First-principles data

Within r²SCAN+D3(BJ), a Pd₄Au₃Sn₂(010) slab [C2/m, No. 12] (6.2 Å slab) is found to have a work function of 4.69 eV.
a SrScCuTe₃(010) slab [P2₁/m, No. 11] (4.2 Å slab) was studied in optB88-vdW, where its ionization potential (IP) equals 5.25 eV.
LaPdCuZn [R3m, No. 160] was studied in DFT-HSE06, where its density of electronic states g(E) within roughly 0.4 eV on either side of the Fermi level equals 0.484 states/eV per atom.
Fe₃Co₃NiPt [C2/m, No. 12] was studied in DFT-r2SCAN (remark: doubtful: it includes the strain energy of another functional's geometry), where its mixing enthalpy with respect to Fmmm Fe₃Co₃Ni₂ and Fmmm Fe₃Co₃Pt₂ equals 21.28 meV per atom.
YLuCu₂C₂ [Fmmm, No. 69] was studied in optPBE-vdW (remark: doubtful: it includes the strain energy of another functional's geometry), where its enthalpy of formation equals -0.27 eV per atom.
Within r²SCAN+D3(BJ)-ATM, Mg_Li in LiSb₃O₈ [P2₁/c, No. 14] (1 out of 4) is found to have a substitution energy E_sub of -1.35 eV.
The (010) surface of Pd2B [Pnnm] (10.2 Å film) was studied in DFT-PBEsol, where its E_surf equals 1.87 J m⁻².
Mn₂Al₂SiGe [Imma, No. 74] was studied in optPBE-vdW (remark: doubtful: it includes the strain energy of another functional's geometry), where its mixing enthalpy with respect to P4/nmm MnAlGe and P4/nmm MnAlSi equals 3.037 meV per atom.
Within DFT-HSE06, WCoPt2 [I4/mmm] (remark: doubtful: it includes the strain energy of another functional's geometry) is found to have an enthalpy of formation of -0.24 eV per atom.
Within optB88-vdW, Ba2TiSnO6 [Fm-3m] is found to have a B0 of 147 GPa.
Neutral V_Sn (site 5 of 8) in Sn₈Ge₂S₉Se [P1, No. 1] (40 atoms per supercell, pure elements as reference) was studied in DFT (LDA) (remark: doubtful: it includes the strain energy of another functional's geometry), where its ΔEf equals 0.99 eV.
CdHg2C3N6 [C2/m] was studied in PET-OMat-S (machine-learned potential) (remark: doubtful: the cell and its end members may not have kept one structure), where its mixing enthalpy with respect to R3̄m CdCN₂ and R3̄m HgCN₂ equals -1.315 meV per atom.
Neutral V_C in NaBa₄CuC₂O₁₀ [I4̄2m, No. 121] (36 atoms per supercell, pure elements as reference) was studied in rev-vdW-DF2 (remark: doubtful: it includes the strain energy of another functional's geometry), where its ΔEf equals 6.46 eV.
Within DFT-r2SCAN, N_O (next to 2 Ti and 1 W) in WTiO₄ [I4̄m2, No. 119] (12.5% N doping) (remark: doubtful: the cells may differ in a second way, such as a distortion that only some of them made, so their differences needn't come from the stated change) is found to have a density of electronic states g(E) within roughly 0.4 eV on either side of the Fermi level of 0.153 states/eV per atom.
Within HISS, a neutral Cu vacancy in ScCu2Zn10 [P-1] (26-atom cell) is found to have a density of electronic states g(E) within roughly 0.4 eV on either side of the Fermi level of 0.299 states/eV per atom.
Ti₂Ru₆B [Fm3̄m, No. 225] was studied in DFT-r2SCAN, where its volume equals 13.5 Å³/atom.
Within HISS, a Sc₂CuSe(110) slab [Cmcm, No. 63] (10.8 Å slab) is found to have a theoretical energy gap of 0.00 eV.
Al_Mo in a sheet of MoTe₂ (molybdenum ditelluride) (1 out of 12) was studied in N12-SX (remark: doubtful), where its ionization potential (IP) equals 5.00 eV.
Within DFT-PBEsol, the (001) surface plane of MnGeO₃ (manganese metagermanate) [C2/c, No. 15] (10.3 Å slab) (remark: not the ground state) is found to have an E_surf of 0.95 J m⁻².
A neutral Mg-on-Ga antisite (site 1 of 2) in MgGa2HfO6 [R3] (40-atom cell) was studied in DFT-r2SCAN, where its average outward breathing displacement of the defect's nearest neighbours equals 0.060 Å and its maximum atomic displacement in the host lattice equals 0.088 Å.
Within DFT-r2SCAN, Ag₄Cu₃ [I4mm, No. 107] is found to have a density of electronic states g(E) within roughly 0.4 eV on either side of the Fermi level of 0.272 states/eV per atom.
A (110) slab of Sr₄ZnIn (≈8 Å thick, In → Al substitution at the outermost In sites) was studied in optB88-vdW, where its density of electronic states g(E) within roughly 0.2 eV on either side of the Fermi level equals 0.851 states/eV per atom.
Within SCAN, HMgOF [Pmn21] (remark: doubtful) is found to have a reciprocal of the direction-averaged inverse hole effective mass of 1.702 m0.
a La₂Sb(001) slab [Pnma, No. 62] (15.7 Å slab) was studied in DFT-r2SCAN, where its work function equals 2.68 eV.